Calculated properties

Ag₂CoIn₃Sn₂ (#6) was studied in DFT (PBE), where its average distance from the Co site to its 7 nearest neighbors equals 2.708 angstrom.